First-principles data

Compound & Symmetry & Case & Functional & Calculated smallest direct gap [eV] & experiment \\
\hline
HfO$_{6}$PbSnSr & Pmmm & fixed BaSrHfSnO$_{6}$ cell & r²SCAN+rVV10 & 3.937 & - \\
AlH$_{3}$S$_{3}$ & P2$_{1}$2$_{1}$2$_{1}$ & - & PBE & 2.728 & - \\
Al$_{2}$Ga$_{2}$GeO$_{8}$ & C2/m & - & AM05 & 3.043 & - \\
cubic calcium zirconate & Pm$\bar{3}$m & - & r2SCAN & 4.275 & - \\
3C-silicon carbide & F$\bar{4}$3m & uniaxial strain ∥ [110]: +3.6% & HSE06 & 5.661 & unstrained SiC (cubic, F-43m): smallest direct gap 6.0 eV (300 K) \\
HgS$_{3}$SeZn$_{3}$ & P3m1 & - & HSE06@PBE & 1.907 & - \\
AlInN$_{8}$Sc$_{6}$ & C2/m & - & PBEsol & 0.491 & - \\
NaCl-type copper(I) chloride & - & - & PBE & 1.749 & CuCl (F-43m): band gap 3.4 eV (direct) \\